{"formula": "rhombohedral Y₆WO₁₂", "sg": "R-3", "case": "+2% uniaxial strain along [0001]", "xc": "DFT-r2SCAN", "strain energy [meV per atom]": 3.397, "uniaxial stress (+ tensile, − compressive) [GPa]": 4.114}
{"formula": "4H-GeC", "sg": "P6₃mc", "case": "-3% uniaxial strain along [0001]", "xc": "MACE-MPA-0 (machine-learned potential)", "strain energy [meV per atom]": 12.52, "uniaxial stress (+ tensile, − compressive) [GPa]": -10.92}
{"formula": "tetragonal FeRh₄AuGa₂", "sg": "P4/mmm", "case": "+1.5% biaxial strain in the (001) plane", "xc": "DFT (LDA)", "strain energy [meV per atom]": 1.874, "average of the two in-plane principal stresses (tension taken as positive) [GPa]": 1.260}
{"formula": "cubic CoPt₇", "sg": "Fm-3m", "case": "-2% biaxial strain in the (001) plane", "xc": "MEAM (force field)", "strain energy [meV per atom]": 9.820, "average of the two in-plane principal stresses (tension taken as positive) [GPa]": -5.640}
{"formula": "D019 MoIr₃", "case": "-1.5% biaxial strain in the (0001) plane, other dimensions held", "xc": "MACE-MPA-0 (machine-learned potential)", "strain energy [meV per atom]": 21.26, "average of the two in-plane principal stresses (tension taken as positive) [GPa]": -16.51}
{"formula": "monoclinic In₃Ga₄P₆As", "sg": "Cm", "case": "-0.75% biaxial strain in the (100) plane", "xc": "PET-MAD-S 1.6 (machine-learned potential)", "strain energy [meV per atom]": 1.090, "average of the two in-plane principal stresses (tension taken as positive) [GPa]": -1.045}
{"formula": "rhombohedral Pd₆Se", "sg": "R-3m", "case": "+2% uniaxial strain along [1-100]", "xc": "PET-OMat-S (machine-learned potential)", "strain energy [meV per atom]": 0.052, "uniaxial stress (+ tensile, − compressive) [GPa]": 0.022}
{"formula": "orthorhombic LaYAl₂O₆", "sg": "Imm2", "case": "-0.8% uniaxial strain along [100]", "xc": "PET-OMat-S (machine-learned potential)", "strain energy [meV per atom]": 0.689, "uniaxial stress (+ tensile, − compressive) [GPa]": -2.542}
{"formula": "TaTiMn4B2", "sg": "Amm2", "case": "+2.4% uniaxial strain along [100], other dimensions held", "xc": "CHGNet 0.3.0 (machine-learned potential)", "remark": "doubtful: it relaxed to a cell whose proportions differ from the given one's by over 8%", "strain energy [meV per atom]": 5.625, "uniaxial stress (+ tensile, − compressive) [GPa]": 6.703}
{"formula": "tetragonal Hf₂OCl₅", "sg": "I4/mmm", "case": "-2% biaxial strain in the (001) plane", "xc": "PET-OMat-S (machine-learned potential)", "strain energy [meV per atom]": 10.23, "average of the two in-plane principal stresses (tension taken as positive) [GPa]": -3.157}
{"formula": "Fe14CoNi", "sg": "I4/mmm", "case": "+2% biaxial strain in the (001) plane", "xc": "MEAM (force field)", "strain energy [meV per atom]": 6.051, "average of the two in-plane principal stresses (tension taken as positive) [GPa]": 4.125}
{"formula": "In3AlN3As", "sg": "Pm", "case": "-2.4% biaxial strain in the (100) plane", "xc": "DFT-PBEsol", "strain energy [meV per atom]": 14.00}
{"formula": "orthorhombic Ga₂AlN₂P", "sg": "Imm2", "case": "+1% biaxial strain in the (010) plane", "xc": "PET-MAD-S 1.6 (machine-learned potential)", "strain energy [meV per atom]": 2.399, "average of the two in-plane principal stresses (tension taken as positive) [GPa]": 2.817}
{"formula": "rhombohedral MgMnRu₂", "sg": "R-3m", "case": "+3% biaxial strain in the (0001) plane, other dimensions held", "xc": "SevenNet-0 (machine-learned potential)", "strain energy [meV per atom]": 21.12, "average of the two in-plane principal stresses (tension taken as positive) [GPa]": 7.684}
{"formula": "Ba2SiO4", "sg": "P21/m", "case": "-3.6% biaxial strain in the (100) plane", "xc": "LAK", "strain energy [meV per atom]": 13.78, "average of the two in-plane principal stresses (tension taken as positive) [GPa]": -3.258}
{"formula": "monoclinic HfNbCoGe₂", "sg": "C2/m", "case": "+2% biaxial strain in the (001) plane, other dimensions held", "xc": "DFT-r2SCAN", "remark": "doubtful", "strain energy [meV per atom]": 15.28}